tetragonal ZrMgN2 (space group I41/amd) | G0W0 with spin-orbit coupling | theoretical electronic band gap: 1.64 eV
tetragonal V3NbO10 (space group P-4m2) | r2SCAN+rVV10 | theoretical electronic band gap: 1.50 eV
monoclinic SnZnCu2Te2Se2 (space group C2) | HSE06+D3 | theoretical electronic band gap: 0.78 eV
monoclinic In15ScTe8Se16 (space group Cm) | HSEsol | theoretical electronic band gap: 2.22 eV
orthorhombic GaNaO2 (space group Pna21) | HSE06 | theoretical electronic band gap: 4.65 eV
GaAsSe (space group Pnma) | HSE06 | theoretical electronic band gap: 1.70 eV
CsBaNbSe4 (space group P21/m) | HSE06 | theoretical electronic band gap: 2.53 eV
rhombohedral BiLi3Te3 (space group R-3) | HSE06 | theoretical electronic band gap: 2.44 eV
hexagonal Hf2S (space group P63/mmc) | r2SCAN+rVV10 | theoretical electronic band gap: 0.00 eV
TbRu4P12 (space group Im-3) | r2SCAN (remark: 4f levels left out) | theoretical electronic band gap: 0.00 eV
Pb3O2Br2 (space group Pnma) | HSE06 | theoretical electronic band gap: 3.17 eV
monoclinic Pb11Cs12GeBr24Cl12 (space group Cm) | HSEsol | theoretical electronic band gap: 3.59 eV
La3CdAlS7 (space group P63) | HSE06 | theoretical electronic band gap: 3.34 eV
monoclinic Sr2GeO4 (space group P21/c) | HSE06 | theoretical electronic band gap: 5.52 eV
tetragonal Pt8Fe (space group I4/mmm) | r2SCAN | theoretical electronic band gap: 0.00 eV
monoclinic AlK3Te3 (space group P21/c) | HSE06 | theoretical electronic band gap: 2.99 eV
triclinic Lu2Te5O13 (space group P-1) | HSE06 | theoretical electronic band gap: 4.21 eV
orthorhombic CdHgAsBr (space group Pmma) | vdW-DF3-opt2 | theoretical electronic band gap: 0.96 eV
cubic Al2Co (space group Fd-3m) | revTPSS | theoretical electronic band gap: 0.00 eV
orthorhombic YCsF4 (space group Cmcm) | an optimally tuned hybrid with spin-orbit coupling | theoretical electronic band gap: 11.37 eV
orthorhombic InLa3Te2 (space group Immm) | r2SCAN+rVV10 | theoretical electronic band gap: 0.00 eV
cubic La2SrO4 (space group Fd-3m) | r2SCAN | theoretical electronic band gap: 4.25 eV
monoclinic Bi2Te4O11 (space group P21/c) | HSE06 | theoretical electronic band gap: 4.06 eV
orthorhombic AlSiCN (space group Pmn21) | DD-r2SCANH | theoretical electronic band gap: 4.63 eV